Simulation summary

| compound | symmetry | functional | result |
|---|---|---|---|
| Li4Tb3SbS8 | R-3m | r2SCAN | volume 20.6 Å³/atom |
| 6H-RbMgCl3 | P63/mmc | r²SCAN+rVV10 | mean Bader basin volume (Rb) 27.4 Å³; mean Bader basin volume (Mg) 5.4 Å³; mean Bader basin volume (Cl) 30.8 Å³ |
| CH8N3O3P | P21 | r²SCAN+rVV10 | energy above hull 74 meV/atom; cohesive energy 4.13 eV/atom; density 1.65 g/cm³ |
| Nd2CuGe2O8 | Cm | r²SCAN shifted to the HSE06 gap | refractive index at long wavelengths 1.86; electronic permittivity 3.46; refractive index at 589 nm 1.89; birefringence at long wavelengths 0.087; birefringence at 589 nm 0.098; Abbe number 44 |
| Pt(NH3)4Cl2 | I4/mmm | r²SCAN+rVV10 shifted to the HSE06 gap | refractive index at 589 nm (across c) 1.67; refractive index at 589 nm (along c) 1.68 |
| FeAu2ScO6 | C2/c | r²SCAN+U | largest spin moment within a sphere 3.90 μB |
| La2Pd2Te | P4/mbm | r²SCAN+rVV10 | states at Fermi level with spin-orbit coupling 0.31 per eV per atom |
| KBaY(BO3)2 | R3m | r2SCAN | quadrupole coupling size (Ba) 64.1 MHz; highest NQR line (Ba) 32.1 MHz; field gradient Vzz (Y) -2.64 ×10²¹ V/m²; field gradient's asymmetry (Y) 0.00 |
| PbO | Cmce | r²SCAN+rVV10 | electron mass within layers 0.27 m_e; electron density of states mass 0.83 m_e; effective density of conduction states at 300 K 1.9e+19 per cm³; distance to the next conduction band 0.89 eV; hole mass 1.8 m_e; hole mass within layers 2.3 m_e |
| Y2ZnGa3 | Pmm2 | r2SCAN | interband ε2 (0.5 eV) 54; interband ε2 (0.75 eV) 15; interband ε2 (1 eV) 11; interband ε2 (1.25 eV) 14; interband ε2 (1.5 eV) 21; interband ε2 (2 eV) 13 |
| Tl3Y3HfS8 | R-3m | HSE06 | calculated band gap 1.80 eV |
| Ba2Al2Ge3 | C2/m | r2SCAN | elastic constant (C46) -5.0 GPa |
| Ce2Ru2Pb | Cmmm | r2SCAN | mean Bader basin volume (Ce) 19.9 Å³; mean Bader basin volume (Ru) 20.3 Å³; mean Bader basin volume (Pb) 32.0 Å³ |
| Ti3VO8 | C222 | r²SCAN+U | other spins edge below the valence band top 1.34 eV; other spins edge above the conduction band bottom 0.09 eV |
| Ti4TaRh3 | P4/mmm | r2SCAN | wavelength (dip in reflectance) 520 nm; reflectance (dip in reflectance) 46 % |
| Cr23C6-type Ni21Al2B6 | - | r2SCAN | states at the Fermi level 0.53 per eV per atom |